Calculated properties

| Crystal | Symmetry | Functional | Density of electronic states g(E) within roughly 0.2 eV on either side of the Fermi level [states/eV per atom] |
|---|---|---|---|
| MoZrTiN3 | I4mm | RPBE | 0.493 |